DFT results

According to PBEsol, the (001) surface of high-temperature clinoenstatite (MgSiO3) in C2/c (film 4.9 angstroms in thickness) has an electron affinity of 2.40 eV.
At the PBEsol level, rhombohedral CdMgSSe in R3m shows a lattice constant a of 4.155 Å and a lattice constant c of 20.36 Å.
According to LDA, Bi incorporated on the Ge sublattice in hexagonal Ge3Hf3N8 in P-6 (on 1 of 6 sublattice sites) (remark: doubtful: it includes the strain energy of another functional's geometry) has a substitution energy of 3.14 eV.
At the r²SCAN level, monoclinic Ti2SiGe3(100) in C2 (film 8.6 angstroms in thickness) shows a work function of 4.26 eV.
According to rev-vdW-DF2, a sheet of VGe2As in R3m (3 layers) has a density of states within about 0.2 eV of the Fermi level of 0.573 states/eV per atom.
At the WC level, tetragonal MgTaNbO6 in P-42_1m shows a calculated smallest direct gap of 2.372 eV.
At the PBEsol level, C49 TiSi2(001) (film 3.6 angstroms in thickness) shows a density of states within about 0.2 eV of the Fermi level of 0.705 states/eV per atom.
At the PBEsol level, tetragonal K2PdF4(001) in I4/mmm (film 6.4 angstroms in thickness) (remark: doubtful) shows a surface energy of 0.22 J/m2.